Computed values

| compound | space group | case | method | shift of the outer Se atoms toward the vacuum, relative to the slab midplane [angstrom] |
|---|---|---|---|---|
| ZnIn2SeS3(001) | P2/m | Se-terminated, with S beneath | r2SCAN+rVV10 | 0.02 |